Computed values

## SrCaPbTiO6 (#82)
r2SCAN results
remark: doubtful: it includes the strain energy of another functional's geometry
mixing enthalpy with respect to I4/m Sr2PbTiO6 and I4/m Ca2PbTiO6: 0.410 meV/atom